compound	space group	case	method	nearest-neighbour Bi–N distance, charge state -1 [Å]	off-center displacement of Bi (charge state -1) [Å]	nearest-neighbour Bi–N distance, charge state -2 [Å]	off-center displacement of Bi (charge state -2) [Å]
Al7 Ga1 N8	Cm, no. 8	Bi-for-Al substitution, ordered alloy, Wyckoff position 4b, coordinated by 4 N at an average distance of 1.89 Å	DD-RSH-CAM	2.23	0.29	2.26	0.40